Computed values

Mg2CdZn3O6 [C2]; r2SCAN+D3(BJ)-ATM (remark: doubtful: it includes the strain energy of another functional's geometry); alloy formation enthalpy from the P-4m2 parent compounds MgZnO<sub>2</sub> and CdZnO<sub>2</sub> 2.578 meV per atom